DFT results

Calculations on Ta diffusion along the Σ3(111)[1-10] symmetric tilt GB in fcc Rh with PBEsol (remark: the same calculation in r2SCAN missed its lab check) yield a Q along [1-10] (formation + migration) of 3.69 eV, a Q along [11-2] (formation + migration) of 3.69 eV, an activation energy difference relative to bulk diffusion, along the easiest direction of -0.36 eV and a lowest grain-boundary diffusion activation energy relative to bulk, including the segregation energy of -0.44 eV.
With RPBE+D4, we obtain for Cl diffusion along the coincidence interface of Cu(111) with two sheets of graphene (matched at 12:13 surface cells, rotated by 16.1°, graphene strained by -1.5% and -1.5%) (remark: the same calculation in r2SCAN missed its lab check; an idealized interface) a Q along [-101] (formation + migration) of 0.74 eV, a Q along [1-21] (formation + migration) of 0.74 eV, an activation energy difference relative to bulk diffusion, along the easiest direction of -1.31 eV and a lowest grain-boundary diffusion activation energy relative to bulk, including the segregation energy of -3.66 eV.
With PBEsol, we obtain for P transport along the coincidence interface of Rh(111) with α-Al2O3(0001), Al-terminated (matched at 3:1 surface cells, rotated by 30°, Al2O3 strained by -2.2% and -2.2%) (remark: the same calculation in r2SCAN missed its lab check; an idealized interface; the cell's two interfaces act on each other across the thin layer) a Q along [-101] (formation + migration) of 1.66 eV, a Q along [1-21] (formation + migration) of 1.66 eV, an activation energy difference relative to bulk diffusion, along the easiest direction of -0.86 eV and a lowest grain-boundary diffusion activation energy relative to bulk, including the segregation energy of -1.73 eV.
Calculations on Mn diffusion along the Σ3(112)[1-10] symmetric tilt GB in fcc Cu with PBEsol (remark: the same calculation in r2SCAN missed its lab check) yield a Q along [1-10] (formation + migration) of 1.42 eV, a Q along [11-1] (formation + migration) of 1.68 eV, an activation energy difference relative to bulk diffusion, along the easiest direction of -0.61 eV and a lowest grain-boundary diffusion activation energy relative to bulk, including the segregation energy of -0.70 eV.
Calculations on N diffusion along the (21-31) twin boundary in hcp Ru with RPBE (remark: the same calculation in r2SCAN missed its lab check) yield a Q along [-12-1-3] (formation + migration) of 0.55 eV, an activation energy including any defect formation (in the plane, perpendicular to [-12-1-3]) of 1.20 eV, an activation energy difference relative to bulk diffusion, along the easiest direction of -0.33 eV and a lowest grain-boundary diffusion activation energy relative to bulk, including the segregation energy of -1.91 eV.
With RPBE, we obtain for Au self-diffusion along the Σ5 (210)[001] symmetric tilt grain boundary in fcc Au (remark: the same calculation in r2SCAN missed its lab check) a Q along [001] (formation + migration) of 0.43 eV and a Q along [1-20] (formation + migration) of 0.44 eV.